Computed values

MoNi6Pt (Fmmm)
functional: DFT-r2SCAN
shortest Ni–Ni bond length: 2.44 Å
shortest Mo–Ni bond length: 2.51 Å
shortest Ni–Pt bond length: 2.56 Å

Sr2(CO3)2Cl (C2/m)
functional: DFT-r2SCAN
shortest C–O bond length: 1.27 Å
shortest Sr–O bond length: 2.54 Å
shortest C–Cl bond length: 3.03 Å

Cs3Sc2ZrTe6 (C2/m)
functional: r2SCAN+rVV10
shortest Zr–Te bond length: 2.95 Å
shortest Sc–Te bond length: 2.96 Å
shortest Cs–Te bond length: 3.72 Å

Y3ScGe2C (Immm)
functional: DFT-r2SCAN
shortest Sc–C bond length: 2.22 Å
shortest Y–C bond length: 2.32 Å
shortest Y–Ge bond length: 2.98 Å